Relaxed structures from a DFT study of Ta substituting for Ru at the coincidence interface of RuAl(110) with O-terminated α-quartz SiO2(0001)

They can include metastable forms and reference structures, such as a clean host or a free molecule. Learned potentials proposed many of the starting structures, and made any amorphous part.

A periodic cell (Al66O72Ru65Si30Ta), relaxed in r2SCAN with the first 38 atoms held:
234
Lattice="0 8.4365 0 -14.9137 0 0 -0.4803 -0.4658 24.4985" pbc="T T T"
Si -7.204 1.386 21.048
Si -12.244 1.448 21.085
Si -4.684 5.603 21.059
Si -9.737 5.685 21.062
Si -2.287 1.564 21.209
Si -14.626 5.866 21.15
O -5.94 1.934 21.897
O -3.353 5.96 21.913
O -13.342 0.714 22.037
O -10.944 1.733 22.004
O -10.786 4.905 22.041
O -5.75 5.009 22.131
O -13.321 6.007 22.081
O -8.534 6.11 22.073
O -8.107 0.61 22.187
O -1.005 1.626 22.215
O -3.445 1.168 22.319
O -0.766 5.387 22.341
Al -2.356 5.418 23.339
Al -5.171 1.172 23.378
Al -14.395 1.254 23.397
Ru -10.044 3.383 23.498
Ru -6.549 3.363 23.513
Al -11.093 0.989 23.643
Al -8.234 5.227 23.639
Al -11.251 5.661 23.627
Ru -9.485 7.542 23.556
Ru -12.856 7.611 23.581
Ru -3.693 7.573 23.608
Al -8.305 1.555 23.715
Ru -0.801 3.388 23.709
Al -14.129 5.356 23.68
Ru -6.838 7.683 23.672
Al -2.236 1.227 23.808
Ru -3.743 3.349 23.796
Al -5.337 5.646 23.759
Ru -0.823 7.485 23.801
Ru -12.723 3.238 23.884
Ru -6.243 1.717 1.103
Ru -12.247 1.816 1.055
Ru -3.243 5.91 1.111
Ru -9.247 5.958 1.141
Ru -0.343 6.011 1.145
Ru -9.265 1.728 1.183
Ru -0.246 1.702 1.198
Ru -3.34 1.762 1.185
Al -7.77 3.842 1.166
Al -4.848 3.868 1.245
Ru -12.219 5.928 1.182
Ru -6.303 5.966 1.18
Al -10.743 8.051 1.158
Al -4.76 8.054 1.201
Al -1.739 3.82 1.29
Al -13.816 3.895 1.325
Al -10.641 3.876 1.314
Al -13.651 8.062 1.26
Al -7.78 8.067 1.254
Al -1.865 8.106 1.276
Al -13.692 1.729 3.323
Al -10.763 1.739 3.311
Al -7.735 1.721 3.288
Al -4.819 1.74 3.31
Al -1.794 1.725 3.3
Ru -12.23 3.844 3.349
Ru -9.229 3.823 3.347
Ru -3.289 3.833 3.303
Ru -6.296 3.854 3.294
Al -10.725 5.941 3.321
Al -4.758 5.944 3.274
Al -13.731 5.955 3.32
Al -7.792 5.96 3.309
Al -1.8 5.955 3.308
Ru -6.267 8.049 3.318
Ru -12.209 8.052 3.311
Ru -9.265 8.066 3.303
Ru -3.311 8.064 3.312
Ru -0.296 8.059 3.303
Ru -0.305 3.837 3.372
Ru -9.249 1.736 5.445
Ru -6.276 1.733 5.436
Ru -3.3 1.732 5.399
Ru -0.291 1.728 5.425
Al -10.764 3.832 5.45
Al -7.734 3.841 5.426
Al -4.778 3.848 5.368
Al -1.824 3.835 5.432
Ru -0.318 5.946 5.434
Ru -6.269 5.954 5.402
Ru -3.277 5.957 5.402
Al -13.759 8.044 5.4
Al -10.709 8.054 5.413
Al -7.788 8.058 5.418
Al -4.777 8.063 5.433
Al -1.787 8.069 5.388
Ru -12.239 1.698 5.47
Al -13.689 3.841 5.459
Ru -9.252 5.933 5.459
Ru -12.229 5.959 5.471
Al -10.771 1.73 7.544
Al -7.759 1.709 7.539
Al -1.812 1.749 7.466
Ru -0.309 3.836 7.512
Ru -3.347 3.853 7.511
Al -13.771 5.912 7.519
Al -7.744 5.971 7.503
Al -4.751 5.983 7.455
Ru -6.294 8.079 7.521
Ru -3.216 8.067 7.503
Al -4.745 1.723 7.552
Al -13.74 1.752 7.564
Ru -9.219 3.829 7.57
Ru -6.251 3.829 7.551
Al -10.748 5.92 7.554
Al -1.803 5.952 7.569
Ru -12.277 8.044 7.551
Ru -9.342 8.058 7.636
Ru -0.277 8.058 7.587
Ru -12.183 3.818 7.714
Al -4.698 8.183 9.443
Al -1.853 3.95 9.457
Ru -9.304 1.719 9.648
Al -13.94 3.813 9.627
Ru -9.238 5.926 9.638
Ru -6.178 5.992 9.626
Al -7.67 8.04 9.634
Ru -0.397 1.709 9.672
Al -4.697 3.81 9.699
Ta -7.622 3.87 9.665
Ru -12.36 5.847 9.691
Ru -13.623 8.016 9.683
Ru -11.015 8.034 9.72
Al -1.787 7.998 9.687
Ru -6.255 1.735 9.791
Ru -3.148 1.767 9.777
Ru -0.305 5.945 9.795
Ru -3.396 6.012 9.774
Ru -12.313 1.743 9.851
Ru -10.505 3.844 9.852
Ru -12.258 3.574 11.499
Ru -9.358 7.872 11.509
Al -7.827 1.506 11.641
Al -4.864 6.715 11.646
Al -4.651 1.562 11.744
Al -1.517 2.563 11.73
Al -1.956 5.65 11.734
Al -10.871 5.892 11.668
Al -14.106 1.084 11.784
Al -7.6 6.073 11.763
Al -13.651 6.247 11.943
Al -10.509 1.833 11.985
O -7.672 4.515 12.574
O -4.647 -0.06 12.679
O -2.27 3.979 12.663
O -14.502 8.006 12.808
O -8.911 2.333 12.916
O -13.587 4.607 12.874
O -14.963 2.348 12.978
O -12.031 6.616 12.971
O -6.291 6.666 12.953
O -10.53 0.382 13.074
O -4.534 2.647 13.107
O -1.832 6.636 13.157
Si -8.361 3.651 13.712
Si -3.47 3.615 13.771
Si -5.71 7.902 13.844
Si -14.114 3.456 13.887
Si -0.845 7.665 13.85
Si -11.296 7.702 13.953
O -6.794 0.573 14.292
O -4.182 4.96 14.327
O -1.703 0.518 14.359
O -9.567 4.45 14.459
O -12.964 2.648 14.725
O -12.39 0.063 14.831
O -7.358 3.079 14.866
O -15.011 4.294 14.94
O -10.242 6.948 14.937
O -2.719 2.884 15.002
O -15.061 6.986 15.143
O -4.97 7.318 15.147
Si -7.061 1.636 15.527
Si -2.117 1.511 15.575
Si -9.659 5.597 15.608
Si -4.475 5.855 15.648
Si -12.367 1.452 15.657
Si -14.67 5.598 15.843
O -10.854 1.764 16.144
O -13.099 5.657 16.202
O -8.176 5.843 16.212
O -8.312 1.133 16.421
O -5.719 1.721 16.408
O -0.789 1.87 16.405
O -3.095 6.036 16.453
O -3.206 0.87 16.583
O -5.628 5.219 16.593
O -10.63 5.111 16.807
O -13.257 1.207 16.976
Si -9.71 1.348 17.224
O -0.6 5.437 17.2
Si -7.068 5.412 17.323
Si -4.573 1.153 17.397
Si -12.088 5.408 17.438
Si -14.732 1.383 17.585
Si -2.139 5.538 17.649
O -10.088 -0.024 18.009
O -5.019 -0.239 18.064
O -7.477 4.038 18.075
O -2.601 4.077 18.127
O -0.374 -0.005 18.191
O -9.58 2.533 18.313
O -12.601 4.123 18.272
O -6.999 6.575 18.444
O -12.043 6.703 18.405
O -4.356 2.22 18.595
O -14.674 2.503 18.745
O -2.196 6.602 18.863
Si -8.571 3.482 19.147
Si -11.071 7.774 19.14
Si -6.033 7.63 19.186
Si -3.546 3.437 19.257
Si -13.635 3.564 19.379
Si -1.234 7.782 19.389
O -6.896 0.391 19.816
O -11.952 0.523 19.79
O -4.534 4.556 19.836
O -9.344 4.721 19.821
O -14.515 4.766 19.995
O -2.182 0.45 20.069
O -10.285 7.035 20.341
O -7.915 2.655 20.355
O -5.209 6.971 20.39
O -2.617 2.959 20.499
O -15.125 7.247 20.511
O -12.822 2.866 20.572

A periodic cell (Al66O72Ru65Si30Ta), relaxed in r2SCAN with the first 38 atoms held:
234
Lattice="0 8.4365 0 -14.9137 0 0 -0.4803 -0.4658 24.4985" pbc="T T T"
Si -7.204 1.386 21.048
Si -12.244 1.448 21.085
Si -4.684 5.603 21.059
Si -9.737 5.685 21.062
Si -2.287 1.564 21.209
Si -14.626 5.866 21.15
O -5.94 1.934 21.897
O -3.353 5.96 21.913
O -13.342 0.714 22.037
O -10.944 1.733 22.004
O -10.786 4.905 22.041
O -5.75 5.009 22.131
O -13.321 6.007 22.081
O -8.534 6.11 22.073
O -8.107 0.61 22.187
O -1.005 1.626 22.215
O -3.445 1.168 22.319
O -0.766 5.387 22.341
Al -2.356 5.418 23.339
Al -5.171 1.172 23.378
Al -14.395 1.254 23.397
Ru -10.044 3.383 23.498
Ru -6.549 3.363 23.513
Al -11.093 0.989 23.643
Al -8.234 5.227 23.639
Al -11.251 5.661 23.627
Ru -9.485 7.542 23.556
Ru -12.856 7.611 23.581
Ru -3.693 7.573 23.608
Al -8.305 1.555 23.715
Ru -0.801 3.388 23.709
Al -14.129 5.356 23.68
Ru -6.838 7.683 23.672
Al -2.236 1.227 23.808
Ru -3.743 3.349 23.796
Al -5.337 5.646 23.759
Ru -0.823 7.485 23.801
Ru -12.723 3.238 23.884
Ru -6.244 1.72 1.103
Ru -12.247 1.818 1.053
Ru -3.242 5.914 1.111
Ru -9.245 5.961 1.138
Ru -0.343 6.015 1.143
Ru -9.264 1.73 1.181
Ru -0.243 1.703 1.196
Ru -3.338 1.763 1.184
Al -7.77 3.844 1.159
Al -4.844 3.871 1.241
Ru -12.219 5.932 1.179
Ru -6.303 5.969 1.179
Al -10.741 8.052 1.155
Al -4.758 8.058 1.198
Al -1.738 3.823 1.283
Al -13.817 3.899 1.319
Al -10.64 3.879 1.31
Al -13.649 8.064 1.259
Al -7.781 8.071 1.256
Al -1.864 8.109 1.276
Al -13.689 1.731 3.326
Al -10.762 1.747 3.309
Al -7.736 1.722 3.292
Al -4.813 1.747 3.306
Al -1.79 1.728 3.297
Ru -12.234 3.846 3.335
Ru -9.222 3.83 3.334
Ru -3.281 3.839 3.294
Ru -6.294 3.858 3.28
Al -10.726 5.942 3.314
Al -4.755 5.949 3.272
Al -13.73 5.959 3.317
Al -7.787 5.972 3.308
Al -1.797 5.962 3.306
Ru -12.205 8.055 3.309
Ru -9.27 8.072 3.304
Ru -6.261 8.057 3.317
Ru -3.308 8.07 3.312
Ru -0.29 8.064 3.301
Ru -0.308 3.842 3.363
Al -4.757 3.858 5.338
Ru -9.255 1.741 5.448
Ru -3.289 1.738 5.396
Ru -0.291 1.734 5.424
Ru -6.267 1.752 5.434
Al -13.702 3.843 5.434
Al -10.77 3.837 5.405
Al -7.731 3.85 5.4
Al -1.818 3.844 5.431
Ru -9.256 5.942 5.447
Ru -6.259 5.956 5.404
Ru -3.27 5.97 5.399
Ru -0.315 5.954 5.433
Al -13.752 8.051 5.408
Al -10.711 8.057 5.427
Al -7.782 8.07 5.415
Al -4.774 8.074 5.429
Al -1.776 8.075 5.383
Ru -12.232 1.694 5.474
Ru -12.231 5.965 5.465
Al -7.758 1.705 7.532
Al -4.729 1.731 7.544
Al -1.805 1.767 7.476
Ru -9.214 3.834 7.513
Ru -6.212 3.84 7.503
Ru -0.306 3.845 7.516
Ru -3.35 3.871 7.502
Al -13.765 5.925 7.525
Al -7.754 6.003 7.474
Al -4.733 6.017 7.462
Ru -6.281 8.095 7.518
Ru -3.203 8.082 7.495
Al -13.743 1.745 7.558
Al -10.752 1.718 7.569
Ru -12.205 3.813 7.619
Al -10.741 5.936 7.55
Al -1.795 5.96 7.569
Ru -12.275 8.044 7.575
Ru -9.335 8.055 7.648
Ru -0.278 8.066 7.591
Al -4.695 8.206 9.434
Ru -7.624 3.97 9.507
Al -1.845 3.955 9.457
Al -13.891 3.833 9.62
Ru -6.199 6.011 9.59
Ru -9.223 1.699 9.681
Ru -0.374 1.725 9.678
Ru -6.244 1.799 9.735
Ta -10.577 3.845 9.707
Al -4.728 3.841 9.687
Ru -12.318 5.858 9.695
Ru -9.165 5.982 9.676
Ru -13.633 8.022 9.717
Al -1.785 8.022 9.692
Al -7.606 8.114 9.675
Ru -12.297 1.753 9.847
Ru -3.152 1.785 9.777
Ru -3.383 6.027 9.77
Ru -0.3 5.954 9.799
Ru -10.996 8.064 9.768
Al -7.753 2.549 11.548
Ru -9.301 7.806 11.497
Ru -12.259 3.514 11.569
Al -4.908 6.703 11.606
Al -4.697 1.546 11.72
Al -1.522 2.562 11.728
Al -1.985 5.645 11.742
Al -7.555 5.79 11.726
Al -10.865 5.919 11.691
Al -14.092 1.105 11.803
Al -10.449 1.768 11.948
Al -13.65 6.294 11.949
O -4.773 -0.088 12.639
O -2.297 3.965 12.664
O -7.511 4.225 12.673
O -14.501 8.007 12.817
O -13.599 4.655 12.864
O -6.368 6.581 12.94
O -14.966 2.366 12.991
O -8.989 2.374 12.973
O -12.009 6.633 12.991
O -10.47 0.354 13.067
O -4.56 2.612 13.102
O -1.82 6.617 13.169
Si -3.495 3.585 13.765
Si -5.803 7.841 13.822
Si -14.111 3.49 13.873
Si -8.411 3.593 13.878
Si -0.846 7.661 13.855
Si -11.285 7.733 13.963
O -6.865 0.505 14.332
O -1.713 0.513 14.349
O -4.215 4.921 14.329
O -9.545 4.56 14.479
O -12.944 2.708 14.725
O -12.396 0.125 14.79
O -15.015 4.312 14.934
O -2.742 2.864 15
O -7.475 2.998 15.046
O -10.263 7.011 15.003
O -5.008 7.28 15.107
O -15.059 7.005 15.158
Si -12.361 1.495 15.646
Si -7.098 1.523 15.599
Si -2.122 1.499 15.572
Si -4.495 5.835 15.637
Si -9.662 5.673 15.668
Si -14.676 5.608 15.845
O -10.839 1.771 16.143
O -13.104 5.665 16.21
O -8.174 5.889 16.259
O -5.73 1.652 16.428
O -0.794 1.867 16.397
O -3.111 6.03 16.437
O -8.322 1.002 16.51
O -3.2 0.848 16.587
O -5.639 5.206 16.602
O -10.633 5.14 16.842
O -13.255 1.233 16.961
O -0.612 5.439 17.197
Si -9.733 1.311 17.253
Si -4.56 1.126 17.41
Si -7.065 5.41 17.352
Si -12.109 5.403 17.454
Si -14.732 1.386 17.576
Si -2.153 5.544 17.638
O -10.153 -0.056 18.013
O -4.992 -0.265 18.087
O -7.495 4.03 18.078
O -2.61 4.085 18.126
O -0.361 -0.008 18.183
O -9.588 2.505 18.33
O -12.612 4.098 18.259
O -12.095 6.676 18.45
O -6.983 6.557 18.484
O -4.353 2.217 18.588
O -14.685 2.497 18.745
O -2.206 6.617 18.846
Si -8.585 3.472 19.154
Si -6.022 7.628 19.206
Si -11.113 7.752 19.161
Si -3.55 3.438 19.255
Si -13.644 3.556 19.38
Si -1.231 7.785 19.379
O -6.89 0.399 19.811
O -11.978 0.516 19.794
O -4.54 4.561 19.829
O -9.356 4.717 19.819
O -14.514 4.763 19.995
O -2.174 0.457 20.062
O -7.92 2.656 20.363
O -10.298 7.032 20.351
O -5.206 6.984 20.42
O -2.625 2.96 20.5
O -15.13 7.241 20.503
O -12.822 2.864 20.57

A periodic cell (Al66O72Ru65Si30Ta), relaxed in r2SCAN with the first 38 atoms held:
234
Lattice="0 8.4365 0 -14.9137 0 0 -0.4803 -0.4658 24.4985" pbc="T T T"
Si -7.204 1.386 21.048
Si -12.244 1.448 21.085
Si -4.684 5.603 21.059
Si -9.737 5.685 21.062
Si -2.287 1.564 21.209
Si -14.626 5.866 21.15
O -5.94 1.934 21.897
O -3.353 5.96 21.913
O -13.342 0.714 22.037
O -10.944 1.733 22.004
O -10.786 4.905 22.041
O -5.75 5.009 22.131
O -13.321 6.007 22.081
O -8.534 6.11 22.073
O -8.107 0.61 22.187
O -1.005 1.626 22.215
O -3.445 1.168 22.319
O -0.766 5.387 22.341
Al -2.356 5.418 23.339
Al -5.171 1.172 23.378
Al -14.395 1.254 23.397
Ru -10.044 3.383 23.498
Ru -6.549 3.363 23.513
Al -11.093 0.989 23.643
Al -8.234 5.227 23.639
Al -11.251 5.661 23.627
Ru -9.485 7.542 23.556
Ru -12.856 7.611 23.581
Ru -3.693 7.573 23.608
Al -8.305 1.555 23.715
Ru -0.801 3.388 23.709
Al -14.129 5.356 23.68
Ru -6.838 7.683 23.672
Al -2.236 1.227 23.808
Ru -3.743 3.349 23.796
Al -5.337 5.646 23.759
Ru -0.823 7.485 23.801
Ru -12.723 3.238 23.884
Ru -6.244 1.72 1.103
Ru -12.248 1.818 1.053
Ru -3.241 5.912 1.111
Ru -9.246 5.959 1.139
Ru -0.345 6.012 1.146
Ru -9.264 1.73 1.181
Ru -0.245 1.706 1.198
Ru -3.338 1.765 1.184
Al -7.769 3.844 1.161
Al -4.844 3.871 1.246
Ru -12.219 5.93 1.179
Ru -6.304 5.967 1.178
Al -10.741 8.052 1.156
Al -4.761 8.058 1.191
Al -1.741 3.823 1.294
Al -13.819 3.898 1.323
Al -10.639 3.878 1.31
Al -13.652 8.065 1.257
Al -7.782 8.07 1.255
Al -1.862 8.109 1.275
Al -13.697 1.735 3.324
Al -10.759 1.744 3.304
Al -7.738 1.721 3.286
Al -4.816 1.749 3.302
Al -1.789 1.731 3.302
Ru -12.233 3.849 3.335
Ru -9.222 3.828 3.338
Ru -3.291 3.839 3.314
Ru -6.297 3.859 3.29
Al -10.725 5.946 3.314
Al -4.755 5.947 3.269
Al -13.732 5.959 3.321
Al -7.791 5.969 3.306
Al -1.799 5.961 3.315
Ru -12.209 8.058 3.306
Ru -9.27 8.07 3.306
Ru -6.26 8.055 3.311
Ru -3.316 8.07 3.299
Ru -0.29 8.064 3.302
Ru -0.305 3.845 3.376
Ru -6.271 1.739 5.421
Ru -0.289 1.732 5.441
Ru -9.251 1.753 5.447
Ru -3.3 1.75 5.395
Al -10.765 3.838 5.423
Al -7.721 3.847 5.433
Al -1.812 3.849 5.442
Al -4.799 3.854 5.385
Ru -6.262 5.962 5.394
Ru -3.285 5.96 5.402
Al -13.732 8.055 5.399
Al -10.724 8.059 5.417
Al -7.779 8.065 5.396
Al -4.767 8.072 5.423
Al -1.81 8.08 5.352
Ru -12.234 1.716 5.451
Al -13.689 3.849 5.461
Ru -9.254 5.927 5.453
Ru -12.225 5.955 5.455
Ru -0.313 5.971 5.453
Al -10.786 1.714 7.536
Al -7.731 1.72 7.523
Al -4.752 1.744 7.536
Al -1.827 1.787 7.471
Ru -3.361 3.87 7.506
Ru -0.295 3.854 7.533
Al -13.733 5.918 7.53
Al -10.744 5.945 7.547
Al -7.727 5.976 7.484
Al -4.762 5.992 7.472
Ru -6.273 8.084 7.502
Ru -3.209 8.079 7.492
Ru -0.324 8.086 7.537
Al -13.696 1.774 7.57
Ru -9.21 3.831 7.585
Ru -6.287 3.842 7.594
Al -1.813 5.948 7.566
Ru -12.3 8.047 7.554
Ru -9.282 8.058 7.577
Ru -12.134 3.831 7.668
Al -1.87 3.947 9.449
Al -4.717 8.19 9.425
Ru -9.269 1.675 9.604
Al -13.836 3.816 9.61
Ru -9.161 5.988 9.626
Ru -6.222 5.957 9.602
Ru -13.891 8.017 9.645
Al -7.597 8.084 9.646
Ru -0.385 1.747 9.657
Ru -6.229 1.784 9.724
Al -4.755 3.841 9.697
Ru -7.836 3.878 9.709
Ru -12.296 5.891 9.7
Al -1.818 8.03 9.687
Ta -10.898 8.05 9.701
Ru -3.16 1.785 9.768
Ru -10.427 3.848 9.842
Ru -0.288 5.936 9.813
Ru -3.378 6.023 9.768
Ru -12.295 1.711 9.897
Al -7.802 1.851 11.546
Ru -12.191 3.655 11.516
Ru -9.248 7.867 11.537
Al -4.87 6.727 11.609
Al -4.666 1.57 11.721
Al -1.506 2.576 11.718
Al -1.986 5.645 11.744
Al -10.79 5.881 11.693
Al -14.055 1.09 11.767
Al -7.573 5.925 11.772
Al -10.51 1.817 11.97
Al -13.541 6.316 11.961
O -4.648 -0.032 12.663
O -2.27 3.979 12.664
O -7.593 4.55 12.835
O -14.446 8.007 12.813
O -14.924 2.371 12.944
O -8.933 2.408 12.892
O -13.55 4.651 12.865
O -6.27 6.686 12.889
O -11.956 6.646 12.995
O -10.445 0.4 13.114
O -4.556 2.664 13.08
O -1.781 6.639 13.145
Si -8.409 3.646 13.83
Si -3.48 3.607 13.76
Si -0.8 7.666 13.846
Si -5.713 7.903 13.818
Si -14.082 3.481 13.86
Si -11.235 7.733 13.982
O -6.809 0.545 14.304
O -4.175 4.953 14.327
O -1.659 0.521 14.351
O -9.645 4.429 14.54
O -12.929 2.668 14.695
O -12.359 0.088 14.83
O -14.989 4.298 14.919
O -2.729 2.861 14.981
O -7.464 3.008 14.987
O -10.214 6.968 14.987
O -15.027 6.989 15.144
O -4.973 7.307 15.118
Si -12.345 1.479 15.65
Si -2.109 1.502 15.566
Si -7.086 1.558 15.571
Si -4.473 5.854 15.639
Si -9.665 5.608 15.662
Si -14.654 5.593 15.838
O -10.833 1.775 16.154
O -13.085 5.643 16.211
O -8.163 5.822 16.224
O -5.726 1.678 16.422
O -0.799 1.884 16.413
O -3.09 6.042 16.443
O -8.309 1.014 16.479
O -3.201 0.851 16.566
O -5.615 5.216 16.597
O -10.618 5.159 16.887
O -13.256 1.243 16.957
Si -9.71 1.316 17.244
O -0.598 5.428 17.185
Si -7.053 5.403 17.333
Si -4.559 1.136 17.397
Si -12.101 5.411 17.471
Si -14.729 1.393 17.58
Si -2.134 5.544 17.638
O -10.132 -0.048 18.015
O -4.99 -0.252 18.082
O -7.459 4.034 18.096
O -2.598 4.087 18.127
O -0.356 -0.003 18.184
O -9.558 2.511 18.32
O -12.604 4.111 18.284
O -6.988 6.575 18.446
O -12.104 6.698 18.448
O -4.339 2.22 18.581
O -14.677 2.498 18.754
O -2.184 6.611 18.85
Si -8.566 3.479 19.154
Si -6.026 7.63 19.19
Si -11.104 7.762 19.155
Si -3.542 3.44 19.253
Si -13.641 3.559 19.39
Si -1.222 7.788 19.381
O -6.89 0.398 19.811
O -11.967 0.528 19.79
O -4.533 4.557 19.834
O -9.346 4.719 19.821
O -14.522 4.763 19.997
O -2.171 0.454 20.065
O -10.301 7.031 20.349
O -7.918 2.659 20.371
O -5.214 6.974 20.404
O -2.619 2.959 20.499
O -15.12 7.247 20.509
O -12.828 2.868 20.586

A periodic cell (Al66O72Ru65Si30Ta), relaxed in r2SCAN with the first 38 atoms held:
234
Lattice="0 8.4365 0 -14.9137 0 0 -0.4803 -0.4658 24.4985" pbc="T T T"
Si -7.204 1.386 21.048
Si -12.244 1.448 21.085
Si -4.684 5.603 21.059
Si -9.737 5.685 21.062
Si -2.287 1.564 21.209
Si -14.626 5.866 21.15
O -5.94 1.934 21.897
O -3.353 5.96 21.913
O -13.342 0.714 22.037
O -10.944 1.733 22.004
O -10.786 4.905 22.041
O -5.75 5.009 22.131
O -13.321 6.007 22.081
O -8.534 6.11 22.073
O -8.107 0.61 22.187
O -1.005 1.626 22.215
O -3.445 1.168 22.319
O -0.766 5.387 22.341
Al -2.356 5.418 23.339
Al -5.171 1.172 23.378
Al -14.395 1.254 23.397
Ru -10.044 3.383 23.498
Ru -6.549 3.363 23.513
Al -11.093 0.989 23.643
Al -8.234 5.227 23.639
Al -11.251 5.661 23.627
Ru -9.485 7.542 23.556
Ru -12.856 7.611 23.581
Ru -3.693 7.573 23.608
Al -8.305 1.555 23.715
Ru -0.801 3.388 23.709
Al -14.129 5.356 23.68
Ru -6.838 7.683 23.672
Al -2.236 1.227 23.808
Ru -3.743 3.349 23.796
Al -5.337 5.646 23.759
Ru -0.823 7.485 23.801
Ru -12.723 3.238 23.884
Ru -6.242 1.717 1.101
Ru -12.244 1.815 1.052
Ru -3.239 5.909 1.109
Ru -9.243 5.956 1.139
Ru -0.343 6.01 1.143
Ru -9.261 1.727 1.182
Ru -0.243 1.701 1.194
Ru -3.337 1.762 1.184
Al -7.765 3.842 1.162
Al -4.843 3.867 1.245
Ru -12.215 5.926 1.177
Ru -6.3 5.964 1.179
Al -10.736 8.049 1.154
Al -4.76 8.055 1.193
Al -1.738 3.819 1.293
Al -13.816 3.894 1.32
Al -10.635 3.873 1.312
Al -13.647 8.06 1.259
Al -7.779 8.066 1.256
Al -1.86 8.106 1.274
Al -13.688 1.722 3.315
Al -10.753 1.74 3.306
Al -7.73 1.716 3.288
Al -4.812 1.741 3.302
Al -1.786 1.725 3.296
Ru -12.229 3.841 3.333
Ru -9.214 3.822 3.34
Ru -3.286 3.832 3.31
Ru -6.289 3.854 3.291
Al -10.715 5.936 3.315
Al -4.749 5.941 3.269
Al -13.726 5.956 3.314
Al -7.784 5.964 3.304
Al -1.794 5.952 3.311
Ru -12.194 8.049 3.305
Ru -6.256 8.049 3.316
Ru -9.261 8.065 3.31
Ru -3.311 8.063 3.299
Ru -0.289 8.056 3.3
Ru -0.297 3.836 3.371
Ru -12.232 1.703 5.447
Ru -9.24 1.738 5.45
Ru -6.259 1.732 5.424
Ru -3.289 1.734 5.393
Ru -0.28 1.726 5.423
Al -10.753 3.827 5.418
Al -7.711 3.836 5.431
Al -4.783 3.845 5.386
Al -1.808 3.836 5.44
Ru -12.218 5.944 5.448
Ru -0.303 5.944 5.437
Ru -6.253 5.951 5.392
Ru -3.273 5.951 5.403
Al -13.728 8.042 5.383
Al -10.705 8.05 5.427
Al -7.771 8.06 5.414
Al -4.762 8.061 5.425
Al -1.799 8.066 5.351
Al -13.679 3.836 5.46
Ru -9.237 5.927 5.454
Al -10.769 1.704 7.525
Al -7.719 1.706 7.523
Al -4.734 1.733 7.535
Al -1.806 1.763 7.461
Ru -0.285 3.834 7.53
Ru -3.347 3.854 7.512
Al -13.733 5.893 7.516
Al -10.714 5.934 7.523
Al -7.706 5.973 7.479
Al -4.75 5.977 7.464
Ru -12.258 8.03 7.539
Ru -0.316 8.045 7.523
Ru -6.263 8.076 7.511
Ru -3.203 8.064 7.495
Al -13.709 1.752 7.554
Ru -9.192 3.823 7.589
Ru -6.275 3.829 7.592
Al -1.806 5.93 7.566
Ru -12.122 3.814 7.667
Ru -9.298 8.059 7.659
Al -4.69 8.194 9.433
Al -1.866 3.96 9.457
Ru -9.241 1.663 9.598
Al -13.805 3.799 9.597
Ru -12.232 5.895 9.642
Ru -6.188 5.947 9.603
Ru -9.127 5.988 9.593
Ta -13.838 8.015 9.578
Ru -0.396 1.747 9.726
Ru -6.203 1.774 9.723
Al -4.746 3.823 9.697
Ru -7.811 3.87 9.705
Al -1.833 7.999 9.693
Al -7.541 8.072 9.673
Ru -12.227 1.643 9.843
Ru -3.121 1.79 9.78
Ru -10.387 3.839 9.831
Ru -0.281 5.89 9.848
Ru -3.385 6.014 9.78
Ru -10.908 8.03 9.76
Al -7.779 1.844 11.539
Ru -12.157 3.54 11.477
Ru -9.241 7.876 11.494
Al -10.761 5.913 11.635
Al -4.877 6.741 11.624
Al -4.656 1.581 11.73
Al -1.536 2.663 11.768
Al -1.948 5.72 11.773
Al -7.576 5.923 11.752
Al -14.067 1.334 11.888
Al -13.499 5.964 11.857
Al -10.466 1.791 11.993
O -4.66 -0.026 12.667
O -2.31 4.06 12.69
O -14.51 -0.117 12.841
O -7.606 4.552 12.82
O -8.897 2.38 12.907
O -11.985 6.644 12.902
O -6.301 6.71 12.889
O -15.009 2.516 13.018
O -13.374 4.536 12.961
O -10.427 0.355 13.091
O -4.53 2.664 13.099
O -1.772 6.759 13.137
Si -8.401 3.643 13.828
Si -3.504 3.66 13.786
Si -0.808 7.826 13.817
Si -5.737 7.925 13.818
Si -11.275 7.702 13.931
Si -14.1 3.512 13.97
O -6.824 0.578 14.295
O -1.751 0.62 14.349
O -4.237 5 14.317
O -9.655 4.399 14.533
O -12.367 0.081 14.793
O -13.031 2.641 14.83
O -15.008 4.443 14.915
O -10.271 6.923 14.944
O -7.452 3.035 14.996
O -2.756 2.964 15.041
O -15.038 7.132 15.126
O -5.016 7.34 15.134
Si -7.102 1.576 15.576
Si -2.142 1.579 15.587
Si -9.709 5.584 15.646
Si -4.523 5.882 15.645
Si -12.388 1.42 15.691
Si -14.686 5.74 15.835
O -10.881 1.746 16.188
O -13.12 5.754 16.229
O -8.219 5.829 16.233
O -5.757 1.681 16.447
O -0.801 1.918 16.415
O -8.341 1.029 16.46
O -3.147 6.056 16.46
O -3.219 0.907 16.589
O -5.666 5.229 16.587
O -10.671 5.134 16.862
O -13.291 1.121 16.991
O -0.639 5.535 17.173
Si -9.732 1.305 17.253
Si -7.097 5.412 17.332
Si -4.581 1.151 17.416
Si -12.138 5.422 17.466
Si -14.764 1.365 17.587
Si -2.174 5.56 17.64
O -10.131 -0.068 18.021
O -4.997 -0.25 18.088
O -7.488 4.037 18.092
O -2.596 4.082 18.113
O -0.444 -0.015 18.169
O -12.668 4.104 18.237
O -9.573 2.496 18.333
O -7.012 6.583 18.445
O -12.096 6.671 18.49
O -4.364 2.229 18.604
O -14.686 2.461 18.77
O -2.242 6.591 18.885
Si -8.581 3.472 19.157
Si -6.038 7.628 19.19
Si -11.1 7.753 19.169
Si -3.537 3.443 19.25
Si -13.659 3.546 19.383
Si -1.265 7.768 19.39
O -6.897 0.4 19.81
O -11.965 0.521 19.796
O -4.522 4.563 19.833
O -9.361 4.715 19.82
O -14.53 4.75 20.006
O -2.199 0.436 20.085
O -7.92 2.661 20.373
O -10.288 7.041 20.365
O -5.229 6.968 20.405
O -2.606 2.958 20.49
O -15.129 7.238 20.493
O -12.814 2.868 20.567
